Calculations on an O atom (bonded to 3 In; 2.92 Å from the defect) at an O vacancy with one H 2.6 Å away (charge -1; as H on metal; the missing O was bonded to 2 In and 1 Ga; the metals nearest to the vacant site are In at 1.4 Å, In at 1.9 Å, Ga at 2.2 Å, In at 3.4 Å and In at 3.4 Å) in amorphous In-Ga mixed oxide with a molar In-to-Ga ratio of 2:1 with HSE06 on r²SCAN geometries (remark: such values missed their lab check; a learned potential made the glass; metals trap two of the electrons, and in HSE06 such forms are almost never as stable as charge +1) yield a quadrupole coupling C_Q of ¹⁷O of 3.05 MHz.
With DFT (r2SCAN), we obtain for an O atom (bonded to 1 In, 1 Ga and 2 Zn at 1.87 to 2.34 Å) in a-In–Ga–Zn–O with cation ratio In:Ga:Zn = 2:1:3 (undefected host, quenched structure no. 7) (remark: such values missed their lab check; a learned potential made the glass) a quadrupole coupling C_Q of ¹⁷O of -1.40 MHz and a field-gradient asymmetry η of 0.52.
Calculations on an O atom (bonded to 2 Ga and 1 Zn; 3.10 Å from the defect) at an O vacancy (charge 0; the missing O was bonded to 3 Ga; nearest metals Ga at 1.5 Å, Ga at 1.6 Å, Ga at 2.6 Å, Ga at 3.5 Å and Zn at 3.5 Å) in a-In–Ga–Zn–O with cation ratio In:Ga:Zn = 1:4:1 with LAK on r²SCAN geometries (remark: such values missed their lab check; a learned potential made the glass) yield a quadrupole coupling C_Q of ¹⁷O of 4.14 MHz.
With DFT (r2SCAN), we obtain for an O atom (bonded to 4 Zn; 2.90 Å from the defect) at an O vacancy holding one H (charge +1; as H on metal; the missing O was bonded to 2 Ga and 2 Zn; nearest metals Ga at 1.8 Å, Ga at 2.1 Å, Zn at 2.4 Å, Zn at 2.4 Å and Zn at 3.5 Å) in amorphous Ga-Zn oxide (Ga:Zn = 1:1) (remark: such values missed their lab check; a learned potential made the glass) a quadrupole coupling C_Q of ¹⁷O of 2.83 MHz and a field-gradient asymmetry η of 0.83.
With DFT (r2SCAN), we obtain for an O atom (bonded to 1 In and 2 Ga; 3.85 Å from the defect) at an O vacancy (charge +2; the missing O was bonded to 1 In and 2 Ga; nearest metals Ga at 2.1 Å, Ga at 2.4 Å, In at 2.5 Å, Ga at 3.6 Å and Ga at 3.6 Å) in amorphous In-Ga oxide (In:Ga = 1:5) (remark: such values missed their lab check; a learned potential made the glass; includes a lasting rearrangement of the glass) a quadrupole coupling C_Q of ¹⁷O of 4.66 MHz and a field-gradient asymmetry η of 0.42.
With LAK on r²SCAN geometries, we obtain for an O atom (bonded to 4 Zn; 1.88 Å from the defect) at an O vacancy (charge +2; the missing O was bonded to 4 Zn; nearest metals Zn at 1.6 Å, Zn at 1.9 Å, Zn at 2.2 Å, Zn at 2.5 Å and Zn at 3.1 Å) in amorphous Ga-Zn mixed oxide with a molar Ga-to-Zn ratio of 1:5 (remark: such values missed their lab check; a learned potential made the glass; includes a lasting rearrangement of the glass) a quadrupole coupling C_Q of ¹⁷O of 3.05 MHz.
With HSE06 on r²SCAN geometries, we obtain for an O atom (bonded to 2 In, 1 Ga and 1 Zn at 1.93 to 2.21 Å) in a-In–Ga–Zn–O with cation ratio In:Ga:Zn = 2:3:1 (undefected host, quenched structure no. 5) (remark: such values missed their lab check; a learned potential made the glass) a quadrupole coupling C_Q of ¹⁷O of -2.15 MHz.
With HSE06 on r²SCAN geometries, we obtain for an O atom (bonded to 3 In and 1 Ga; 3.19 Å from the defect) at interstitial H (charge -1; as a hydroxyl; nearest metals Ga at 2.4 Å, In at 2.7 Å, Ga at 2.8 Å, Ga at 3.0 Å and Ga at 3.0 Å) in a-In–Ga–Zn–O with cation ratio In:Ga:Zn = 3:2:1 (remark: such values missed their lab check; a learned potential made the glass; metals trap two of the electrons, and in HSE06 such forms are almost never as stable as charge +1) a quadrupole coupling C_Q of ¹⁷O of 1.26 MHz.
With LAK on r²SCAN geometries, we obtain for an O atom (bonded to 2 In and 2 Zn; 3.47 Å from the defect) at an O vacancy (charge +2; the missing O was bonded to 2 In and 2 Zn; nearest metals Zn at 2.2 Å, In at 2.5 Å, Zn at 2.6 Å, In at 2.6 Å and Zn at 3.3 Å) in amorphous In-Zn mixed oxide with a molar In-to-Zn ratio of 1:2 (remark: such values missed their lab check; a learned potential made the glass) a quadrupole coupling C_Q of ¹⁷O of 1.99 MHz.
Calculations on an O atom (bonded to 3 In and 1 Zn; 3.09 Å from the defect) at an O vacancy with one H 2.9 Å away (charge -1; as H on metal; the missing O was bonded to 2 In, 1 Ga and 1 Zn; the metals nearest to the vacant site are Ga at 1.4 Å, In at 2.0 Å, In at 2.2 Å, Zn at 2.4 Å and Ga at 3.2 Å) in amorphous In-Ga-Zn oxide (In:Ga:Zn = 3:1:1) with LAK on r²SCAN geometries (remark: such values missed their lab check; a learned potential made the glass; the structure isn't a minimum in HSE06; it may ionize in a larger cell; metals trap two of the electrons, and in HSE06 such forms are almost never as stable as charge +1) yield a quadrupole coupling C_Q of ¹⁷O of -2.28 MHz.
With HSE06 on r²SCAN geometries, we obtain for an O atom (bonded to 4 Zn; 2.98 Å from the defect) (the higher in coupling of 2 such) at interstitial H (charge -1; as a hydroxyl; nearest metals Zn at 2.3 Å, Zn at 2.5 Å, Zn at 2.5 Å, Zn at 2.5 Å and In at 2.8 Å) in amorphous In-Zn mixed oxide with a molar In-to-Zn ratio of 1:5 (remark: such values missed their lab check; a learned potential made the glass; it may ionize in a larger cell; metals trap two of the electrons, and in HSE06 such forms are almost never as stable as charge +1; includes a lasting rearrangement of the glass) a quadrupole coupling C_Q of ¹⁷O of 2.08 MHz.
Calculations on an O atom (bonded to 4 In; 3.12 Å from the defect) at an O vacancy holding one H (charge +1; as H on metal; the missing O was bonded to 4 In; nearest metals In at 2.0 Å, In at 2.3 Å, In at 2.4 Å, In at 2.8 Å and In at 4.0 Å) in glassy In2O3 with HSE06 on r²SCAN geometries (remark: such values missed their lab check; a learned potential made the glass) yield a quadrupole coupling C_Q of ¹⁷O of 3.51 MHz.